DFT results

At the r2SCAN level, hexagonal YZrIn (space group No. 194) shows a bulk modulus of 73 GPa.

According to r2SCAN, Ru3AlB2 (space group Pmm2) has a bulk modulus of 278 GPa.

According to r2SCAN, hexagonal Ta2MoN3 (space group No. 189) has a bulk modulus of 357 GPa.

At the r2SCAN+rVV10 level, Ba4GeSb4 (space group P-43n) shows a bulk modulus of 34 GPa.

According to r2SCAN, Cu5NiGa2S8 (space group I-4m2) has a bulk modulus of 86 GPa.

According to r2SCAN, triclinic LiPtAsO5 (space group No. 2) has a bulk modulus of 82 GPa.

At the r2SCAN+rVV10 level, orthorhombic Y2S3 (space group No. 60) shows a bulk modulus of 78 GPa.

At the r2SCAN level, trigonal Sr3Mg2CdZn3Sb6 (space group No. 157) shows a bulk modulus of 44 GPa.